DFT results

We ran DFT-HSE06 on α-NaSbS2(001) (8.5 Å thick film) and found that its ionization energy is 5.10 eV.
We ran HSE06+D3 on a sheet of Ti2SnPtSe8 (space group C2/m) (2 layers) and found that its ionization energy is 5.92 eV.
When a 2D form of Te2As2S (space group P-1) (1-layer slab) is calculated with r2SCAN+D3(BJ)-ATM, the ionization energy is 5.28 eV.
When a (11-20)-oriented surface of lithium barium copper phosphide (LiBa2CuP2) (space group P-6m2) (8.6 Å thick film) is calculated with DFT (LDA), the ionization energy is 3.17 eV.